DFT results

Compound; Symmetry; System; Theory; Ionization potential (IP) [eV]
ilmenite-type LiTaO3; R-3; (0001) surface, 14.5 Å film; DFT-PBEsol; 6.76
Al5P2As3 (010) surface; Cm; 5.9-Å-thick slab; revPBE+D3(BJ); 5.37